Calculated properties

r2SCAN run on rock-salt SrO finished: ⟨q_Bader⟩(Sr) = 1.53 e, ⟨q_Bader⟩(O) = -1.53 e
r2SCAN+rVV10 run on Rb2Ge3P3 [C2/m] finished: ⟨q_Bader⟩(Rb) = 0.77 e, ⟨q_Bader⟩(Ge) = 0.36 e, ⟨q_Bader⟩(P) = -0.88 e
r2SCAN+U run on FeOF [Pnma] finished: ⟨q_Bader⟩(Fe) = 1.98 e, ⟨q_Bader⟩(O) = -1.20 e, ⟨q_Bader⟩(F) = -0.78 e
r2SCAN run on Sc2GeP [Cmcm] finished: ⟨q_Bader⟩(Sc) = 1.60 e, ⟨q_Bader⟩(Ge) = -1.36 e, ⟨q_Bader⟩(P) = -1.84 e
r2SCAN run on Sn3In2ZnAu4 [P3m1] finished: ⟨q_Bader⟩(Au) = -0.90 e, ⟨q_Bader⟩(Zn) = 0.46 e, ⟨q_Bader⟩(In) = 0.67 e, ⟨q_Bader⟩(Sn) = 0.60 e
r2SCAN run on Rh2GeSi [P21/m] finished: ⟨q_Bader⟩(Rh) = -0.62 e, ⟨q_Bader⟩(Ge) = 0.37 e, ⟨q_Bader⟩(Si) = 0.87 e
r2SCAN run on TaNb [P21/m] finished: ⟨q_Bader⟩(Ta) = -0.10 e, ⟨q_Bader⟩(Nb) = 0.10 e
r2SCAN run on Zr4GeAs [P4/mcc] finished: ⟨q_Bader⟩(Zr) = 0.78 e, ⟨q_Bader⟩(Ge) = -1.61 e, ⟨q_Bader⟩(As) = -1.52 e
r2SCAN run on FeHfB4 [Cmmm] finished: ⟨q_Bader⟩(Hf) = 1.94 e, ⟨q_Bader⟩(Fe) = 0.40 e, ⟨q_Bader⟩(B) = -0.59 e
r2SCAN run on Al2Sr4TlO9 [I4/mmm] finished: ⟨q_Bader⟩(Tl) = 1.44 e, ⟨q_Bader⟩(Sr) = 1.59 e, ⟨q_Bader⟩(Al) = 2.57 e, ⟨q_Bader⟩(O) = -1.44 e
r2SCAN+rVV10 run on Bi2SrSe4 [Cmcm] finished: ⟨q_Bader⟩(Sr) = 1.53 e, ⟨q_Bader⟩(Bi) = 1.20 e, ⟨q_Bader⟩(Se) = -0.98 e
r2SCAN+U+rVV10 run on C2H6FeO6 [P21/c] finished: ⟨q_Bader⟩(Fe) = 1.55 e, ⟨q_Bader⟩(H) = 0.46 e, ⟨q_Bader⟩(C) = 1.69 e, ⟨q_Bader⟩(O) = -1.28 e